DFT results

r2SCAN ΔSCF on r2SCAN+rVV10 geometries run on H-covered Ru(0001) (θ = 1 ML, fcc sites), Ga atom (in a molecule with no bond to the surface; bonded to 3 C) of intact adsorbed GaEt3, surface coverage 0.99 nm⁻² (remark: not checked against measurements) finished: initial-state part of the Ga 2p3/2 shift (relative to Ga bonded to 3 C in gaseous GaEt3, after adding the adsorbate-free surface's work function) = 0.06 eV